Relaxed structures from a DFT study of a Si vacancy near the interface of Al2O3 on 4H-SiC(0001)

They can include metastable forms and reference structures, such as a clean host or a free molecule. Learned potentials proposed many of the starting structures, and made any amorphous part.

A periodic cell (Al100C150H8O162Si149, charge -3, net moment 1 μB), relaxed in HSE06:
569
Lattice="10.6706 11.0892 0 -11.5242 11.0892 0 0.2194 0.2714 24.2736" pbc="T T T"
C -3.357 11.877 0.129
C 7.742 11.876 0.131
C -0.78 3.073 0.231
C -3.792 3.736 0.223
C -4.618 6.645 0.234
C 0.428 8.198 0.206
C -5.519 9.616 0.188
C 5.579 9.618 0.179
C -1.207 14.162 0.229
C -4.219 14.826 0.214
C -7.25 15.516 0.168
C 3.847 15.516 0.187
C -5.044 17.736 0.218
C 0.006 19.285 0.215
C -2.847 19.992 0.242
C 0.049 0.082 0.291
C -7.674 7.504 0.282
C 3.424 7.502 0.255
C -2.425 8.902 0.256
C -8.518 10.469 0.277
C 2.578 10.466 0.265
C -0.38 11.171 0.292
C -6.36 12.593 0.314
C 4.74 12.595 0.326
C 2.204 2.327 0.368
C 1.285 5.227 0.369
C -1.642 5.967 0.436
C 1.78 13.414 0.379
C 0.857 16.314 0.373
C -2.067 17.058 0.424
Si -2.496 2.509 0.808
Si -6.365 6.18 0.78
Si 4.73 6.184 0.785
Si -4.209 8.391 0.803
Si 6.892 8.389 0.797
Si -5.05 11.347 0.817
Si 6.049 11.337 0.824
Si -2.93 13.604 0.805
Si -5.931 14.349 0.848
Si 0.453 1.831 0.897
Si -3.369 5.437 0.918
Si 1.703 7.007 0.876
Si -7.185 9.199 0.911
Si 3.909 9.193 0.903
Si -10.232 9.891 0.894
Si 0.867 9.888 0.893
Si -2.104 10.671 0.866
Si 8.994 10.668 0.867
Si 0.023 12.919 0.894
Si 5.174 14.344 0.859
Si -3.801 16.534 0.908
Si 1.27 18.093 0.879
Si 2.632 4.043 1.01
Si -1.186 7.689 1.002
Si 3.056 12.144 0.994
Si -8.044 12.155 0.991
Si 2.2 15.131 1.012
Si -1.62 18.779 0.998
Si -0.389 4.732 1.072
Si -0.827 15.821 1.064
C -2.502 2.512 2.733
C -6.366 6.214 2.712
C 4.723 6.225 2.692
C -4.197 8.429 2.717
C 6.915 8.428 2.689
C -5.063 11.378 2.729
C 6.036 11.37 2.734
C -2.934 13.606 2.731
C -5.932 14.349 2.737
C 0.486 1.796 2.783
C 2.619 4.006 2.833
C -3.368 5.461 2.797
C 1.746 6.966 2.756
C -1.22 7.697 2.849
C -7.213 9.194 2.781
C 3.869 9.2 2.75
C -10.188 9.916 2.779
C 0.903 9.919 2.777
C -2.084 10.66 2.759
C 9.017 10.658 2.758
C -8.058 12.135 2.83
C 3.039 12.138 2.832
C 0.056 12.886 2.783
C 5.171 14.347 2.758
C -3.796 16.557 2.777
C 1.319 18.047 2.779
C -1.645 18.787 2.845
C -0.377 4.733 2.895
C 2.184 15.106 2.853
C -0.813 15.823 2.889
Si -1.229 1.29 3.403
Si -2.096 4.225 3.443
Si -5.081 4.984 3.395
Si -2.937 7.196 3.415
Si -5.916 7.939 3.363
Si 5.184 7.951 3.399
Si -8.917 8.684 3.416
Si 2.189 8.674 3.414
Si -0.801 9.432 3.425
Si 7.306 10.136 3.398
Si -3.789 10.156 3.382
Si -6.762 10.905 3.418
Si 4.336 10.88 3.432
Si -9.774 11.642 3.424
Si 1.324 11.635 3.424
Si -1.666 12.387 3.4
Si -4.648 13.12 3.373
Si 6.461 13.098 3.376
Si -7.618 13.88 3.439
Si 3.479 13.864 3.442
Si -2.546 15.326 3.442
Si -5.531 16.096 3.381
Si 2.615 16.839 3.421
Si -3.38 18.288 3.41
Si -1.233 20.522 3.424
Si 0.925 3.509 3.483
Si 3.04 5.748 3.471
Si 0.079 6.473 3.482
Si 0.475 14.593 3.467
Si -0.375 17.561 3.467
C 2.883 5.678 5.238
C 5.231 8.116 5.173
C -5.37 15.945 5.21
C -1.228 1.292 5.299
C 0.897 3.472 5.349
C -2.093 4.237 5.324
C 0.032 6.483 5.349
C -2.953 7.206 5.303
C -5.927 7.941 5.271
C -8.911 8.679 5.306
C 2.187 8.679 5.298
C -0.805 9.437 5.308
C -3.792 10.151 5.28
C 7.34 10.17 5.291
C -6.776 10.896 5.302
C 4.306 10.922 5.309
C -9.769 11.632 5.309
C 1.325 11.64 5.309
C -1.662 12.388 5.297
C -4.65 13.1 5.279
C 6.453 13.111 5.279
C -7.634 13.853 5.316
C 3.469 13.871 5.32
C 0.484 14.593 5.339
C -2.512 15.334 5.325
C 5.591 16.079 5.29
C 2.615 16.828 5.311
C -0.369 17.557 5.34
C -3.363 18.302 5.297
C -1.222 20.522 5.309
Si 0.473 1.775 5.939
Si 2.625 4.056 5.922
Si -0.363 4.74 5.94
Si -3.367 5.478 5.923
Si 1.81 6.923 5.927
Si -1.236 7.704 5.929
Si -4.224 8.434 5.917
Si 6.827 8.426 5.898
Si 3.936 9.124 5.895
Si -7.203 9.174 5.921
Si 0.922 9.897 5.926
Si -2.087 10.659 5.917
Si 9.011 10.663 5.921
Si -5.069 11.386 5.913
Si 6.028 11.369 5.908
Si -8.06 12.14 5.924
Si 3.041 12.133 5.924
Si 0.049 12.864 5.935
Si -2.958 13.614 5.925
Si 8.153 13.601 5.925
Si 5.186 14.348 5.917
Si -5.938 14.361 5.93
Si 2.192 15.097 5.937
Si -0.809 15.826 5.946
Si -3.814 16.594 5.935
Si 4.323 17.313 5.923
Si 1.333 18.049 5.945
Si -1.671 18.795 5.927
Si 0.479 21.002 5.931
C 0.483 1.768 7.825
C 2.618 3.998 7.824
C -0.375 4.735 7.829
C -3.359 5.485 7.806
C 1.764 6.948 7.828
C -1.234 7.71 7.809
C -4.227 8.435 7.806
C 6.873 8.433 7.808
C -7.207 9.173 7.817
C 3.895 9.169 7.812
C 0.913 9.902 7.814
C -2.091 10.66 7.803
C 9.013 10.657 7.81
C -5.079 11.381 7.8
C 6.021 11.379 7.802
C -8.058 12.131 7.81
C 3.037 12.134 7.81
C 0.054 12.865 7.819
C -2.954 13.608 7.816
C 8.149 13.603 7.816
C -5.914 14.353 7.813
C 5.189 14.356 7.807
C 2.192 15.091 7.822
C -0.803 15.825 7.829
C -3.786 16.579 7.814
C 4.324 17.312 7.813
C 1.335 18.039 7.828
C -1.658 18.795 7.808
C 0.486 20.991 7.817
C 4.76 6.214 7.997
Si -0.806 3.003 8.428
Si 4.335 4.54 8.425
Si 1.35 5.229 8.45
Si -1.647 5.986 8.438
Si -4.633 6.708 8.449
Si 6.416 6.699 8.449
Si 3.504 7.412 8.428
Si 0.492 8.166 8.44
Si -2.516 8.931 8.433
Si 8.561 8.926 8.431
Si -8.486 10.418 8.447
Si 2.627 10.395 8.437
Si -0.368 11.126 8.425
Si -3.385 11.881 8.432
Si 7.713 11.871 8.433
Si -6.347 12.638 8.421
Si 4.754 12.619 8.416
Si -9.327 13.38 8.439
Si 1.768 13.361 8.441
Si -1.244 14.091 8.43
Si -4.221 14.877 8.447
Si 6.893 14.863 8.448
Si 3.905 15.581 8.432
Si -2.095 17.076 8.443
Si 3.039 18.539 8.449
Si 0.044 19.267 8.447
Si -0.801 22.22 8.432
Si 5.594 9.641 8.451
Si -5.5 9.662 8.454
Si 0.904 16.312 8.454
C -0.824 2.986 10.312
C -1.637 6.004 10.314
C -4.629 6.703 10.336
C 0.48 8.167 10.345
C -2.528 8.94 10.314
C 8.577 8.938 10.318
C -0.371 11.119 10.31
C -3.408 11.87 10.332
C 7.693 11.87 10.336
C -6.344 12.633 10.297
C 4.753 12.641 10.293
C -1.254 14.077 10.313
C 3.907 15.576 10.328
C -2.056 17.09 10.319
C 3.031 18.531 10.348
C 0.061 19.253 10.344
C -0.795 22.203 10.317
C 1.333 5.205 10.372
C 3.435 7.463 10.369
C -5.514 9.649 10.363
C 5.587 9.65 10.38
C -8.486 10.424 10.357
C 2.611 10.431 10.356
C -9.329 13.364 10.359
C 1.771 13.373 10.355
C -4.199 14.889 10.373
C 6.903 14.888 10.368
C -7.201 15.54 10.354
C 0.909 16.295 10.36
C -5.021 17.794 10.373
Si 0.476 1.76 10.89
Si 2.635 3.999 10.945
Si -0.4 4.726 10.933
Si 4.761 6.213 10.878
Si -1.236 7.728 10.949
Si -7.223 9.165 10.949
Si 0.91 9.884 10.94
Si -2.1 10.659 10.893
Si 9 10.651 10.896
Si 3.063 12.156 10.947
Si 0.045 12.851 10.89
Si -2.974 13.595 10.886
Si 8.135 13.59 10.886
Si -5.905 14.357 10.914
Si 5.203 14.353 10.905
Si 2.204 15.093 10.935
Si -0.828 15.816 10.933
Si 4.34 17.308 10.933
Si 0.481 20.973 10.944
Si -3.304 5.545 11.027
Si 1.761 6.926 10.965
Si -4.222 8.421 10.989
Si 6.88 8.41 11.009
Si 3.871 9.158 10.956
Si -5.124 11.38 10.972
Si 5.977 11.378 10.974
Si -8.033 12.161 10.953
Si -3.729 16.633 11.04
Si 1.328 18.009 10.958
Si -1.666 18.814 10.951
H 0.485 1.71 12.368
H 4.711 6.179 12.386
H 0.066 12.802 12.367
H 4.308 17.279 12.425
O -0.531 4.654 12.518
O -2.022 10.742 12.532
O 9.082 10.733 12.536
O -0.911 15.747 12.519
O 2.773 4.011 12.642
O 1.82 6.873 12.643
O -1.354 7.91 12.608
O -4.188 8.286 12.59
O 6.936 8.295 12.616
O -7.358 9.252 12.608
O 3.739 9.278 12.62
O 0.883 9.702 12.594
O -5.352 11.414 12.604
O 5.753 11.462 12.615
O -7.885 12.251 12.637
O 3.21 12.266 12.632
O -3.086 13.526 12.556
O 8.02 13.529 12.557
O -5.885 14.276 12.598
O 5.199 14.29 12.583
O 2.365 15.115 12.62
O 1.417 17.963 12.626
O -1.765 18.989 12.612
O 0.463 20.777 12.594
O -3.1 5.716 12.66
O -3.462 16.761 12.687
Al -2.979 7.43 13.539
Al -6.859 10.836 13.461
Al 4.238 10.85 13.466
Al -7.475 14.024 13.535
Al 3.617 14.013 13.532
Al -1.735 4.082 13.649
Al 2.029 8.505 13.647
Al -2.175 15.234 13.63
Al -3.389 18.513 13.554
Al -0.947 9.458 13.666
Al 9.14 12.132 13.735
Al -1.973 12.159 13.727
Al 6.482 13.437 13.729
Al -4.609 13.469 13.75
Al 1.6 19.587 13.652
Al -1.359 20.531 13.67
Al 2.559 5.437 13.905
Al 2.123 16.513 13.916
O -0.767 2.609 14.141
O -1.216 13.73 14.133
O -0.653 11.134 14.416
O 10.464 11.115 14.416
O -3.356 3.766 14.58
O -2.399 8.908 14.61
O -8.374 10.138 14.598
O 2.719 10.154 14.607
O -3.574 12.127 14.599
O 7.536 12.116 14.6
O -6.386 13.061 14.64
O 4.712 13.058 14.632
O -3.779 14.869 14.597
O -2.803 19.988 14.623
O 3.942 4.411 14.727
O 2.881 7.099 14.724
O 3.508 15.489 14.721
O 2.451 18.173 14.721
O 0.483 8.826 14.771
O 0.064 19.891 14.773
Al -10.023 11.014 14.872
Al 1.06 11.015 14.864
O -9.519 12.727 14.916
O 1.561 12.734 14.897
O 1.277 4.541 14.958
Al 0.262 13.88 15.047
O 0.843 15.631 14.955
O -1.75 16.329 15.046
Al 0.71 2.79 15.056
O -1.322 5.202 15.051
O -5.958 10.485 15.142
O -3.452 6.819 15.234
O 5.135 10.502 15.153
O -3.889 17.915 15.243
Al -3.122 5.136 15.705
Al -3.552 16.236 15.717
Al -4.42 11.196 15.776
Al 6.685 11.194 15.781
Al 0.151 5.48 15.968
Al -0.279 16.574 15.971
Al -7.284 9.624 16.062
Al 3.806 9.627 16.065
Al -2.946 8.388 16.211
Al -6.794 12.469 16.236
Al 4.312 12.457 16.231
Al -3.371 19.476 16.219
Al -7.091 15.483 16.413
Al 4.008 15.474 16.407
Al 2.83 7.169 16.476
Al 2.408 18.254 16.476
O -0.142 2.399 16.644
O 0.959 6.902 16.595
Al 0.367 8.631 16.592
O -10.526 10.66 16.631
O 0.565 10.669 16.629
O -0.583 13.491 16.639
O 0.542 17.985 16.608
Al -0.057 19.713 16.597
O -6.573 8.011 16.825
O 4.519 8.018 16.831
O -8.79 8.883 16.85
O -5.31 15.469 16.771
O 5.789 15.463 16.762
O 2.3 8.888 16.856
O -3.737 10.021 16.89
O 7.365 10.02 16.892
O -5.135 12.479 16.895
O 5.969 12.479 16.893
O -7.634 11.124 17.029
O 3.459 11.129 17.037
O -7.487 13.863 17.135
O 3.613 13.855 17.125
O -1.397 8.466 17.153
O -1.82 19.548 17.161
O -2.216 5.071 17.314
O 3.24 5.54 17.265
O -2.634 16.168 17.316
O 2.82 16.624 17.259
Al 0.23 0.943 17.556
O 0.345 4.716 17.636
Al -0.206 12.037 17.551
O -0.08 15.8 17.633
O -3.813 7.453 17.71
Al -4.689 14.043 17.699
Al 6.415 14.042 17.696
O -4.242 18.545 17.715
Al -1.061 3.576 17.753
Al -1.493 14.669 17.755
Al -9.182 10.436 17.86
Al 1.906 10.445 17.86
O -3.006 13.734 18.094
O 8.097 13.727 18.091
Al -5.474 7.786 18.204
Al 5.618 7.787 18.211
Al 1.877 5.167 18.421
Al -2.468 6.478 18.358
O -9.687 12.18 18.379
O 1.4 12.191 18.377
Al 1.453 16.254 18.413
Al -2.89 17.578 18.36
O -1.457 11.246 18.534
O 9.648 11.24 18.535
O 0.576 9.061 18.63
Al -8.255 13.195 18.576
Al 2.844 13.192 18.567
O 0.156 20.149 18.631
Al -3.967 10.317 18.678
Al 7.126 10.315 18.681
O -5.55 9.486 18.889
O 5.542 9.492 18.886
Al -1.2 9.06 18.983
Al -1.623 20.159 18.99
O -0.475 2.633 19.244
O 2.365 3.549 19.203
O -0.906 13.728 19.245
O 1.944 14.639 19.198
O -1.287 7.234 19.419
O -8.397 9.988 19.35
O 2.681 10.012 19.359
Al -2.385 12.561 19.401
Al 8.718 12.556 19.401
O -5.373 14.557 19.368
O 5.728 14.553 19.366
O -1.706 18.327 19.424
O -5.741 6.465 19.521
O 5.352 6.468 19.524
O -4.155 11.902 19.542
O 6.945 11.904 19.543
O -6.929 12.276 19.483
O 4.168 12.279 19.482
O -2.906 9.305 19.613
O 8.188 9.303 19.61
O 1.69 6.432 19.688
Al -6.788 10.468 19.679
Al 4.3 10.465 19.68
O 1.271 17.515 19.684
O -2.974 5.513 19.763
Al 1.78 8.421 19.841
O -3.399 16.608 19.761
Al 1.352 19.507 19.847
Al -4.629 5.12 19.955
Al -5.057 16.216 19.952
Al 1.001 2.841 20.126
Al 0.577 13.929 20.117
Al 5.479 13.145 20.464
Al -5.625 13.153 20.468
O -7.725 8.121 20.621
O 3.389 8.14 20.587
Al -1.675 6.289 20.929
Al -2.098 17.379 20.928
O -1.319 20.801 20.934
O -0.892 9.709 20.953
O -10.015 12.457 21.046
O 1.079 12.462 21.049
Al -6.672 6.89 21.077
Al 4.419 6.903 21.089
O 0.67 4.181 21.2
O -1.919 12.252 21.202
O 9.183 12.252 21.204
O 0.255 15.267 21.202
Al 1.499 5.81 21.438
Al -2.579 9.193 21.418
Al 8.523 9.192 21.413
O -6.588 10.315 21.441
O 4.514 10.326 21.441
Al 1.08 16.895 21.434
O 1.368 9.066 21.526
Al -0.384 11.358 21.503
Al 10.717 11.354 21.503
O 0.937 20.174 21.53
O 3.415 5.47 21.602
O -7.117 13.642 21.608
O 3.985 13.645 21.612
O 2.997 16.555 21.611
O -0.086 6.841 21.733
O -2.823 7.402 21.709
O -0.498 17.931 21.731
O -3.24 18.493 21.71
O -4.651 5.149 21.787
O 5.739 7.884 21.848
O -4.326 13.432 21.789
O 6.772 13.43 21.792
O -5.073 16.242 21.781
O -5.369 7.874 21.863
O -1.856 4.697 22.018
Al 3.025 9.332 22.046
O -3.835 10.361 21.968
O 7.271 10.362 21.966
O -2.276 15.785 22.01
Al -8.074 9.327 22.056
Al -8.553 12.529 22.142
Al 2.545 12.534 22.139
Al -3.273 12.035 22.392
Al 7.829 12.032 22.396
Al -3.442 3.956 22.535
Al -0.006 8.516 22.548
Al -5.347 9.594 22.501
Al 5.755 9.597 22.5
Al -3.87 15.051 22.53
Al -4.21 6.785 22.583
Al -7.596 15.155 22.633
Al 3.509 15.15 22.637
Al -4.636 17.88 22.578
Al -0.427 19.603 22.552
Al -0.262 4.221 22.756
Al -0.687 15.309 22.751
O -8.341 10.957 23.044
O 2.742 10.962 23.031
O -7.568 8.045 23.141
O 3.533 8.033 23.107
O -1.741 9.142 23.127
O -11.137 11.438 23.149
O -2.147 20.237 23.116
O 2.594 2.814 23.182
O 1.222 5.266 23.226
O -0.056 11.446 23.151
O 2.177 13.905 23.194
O 0.801 16.355 23.231
H -6.167 12.85 23.495
H 4.937 12.859 23.506
H -1.371 6.286 23.622
H -1.789 17.379 23.61
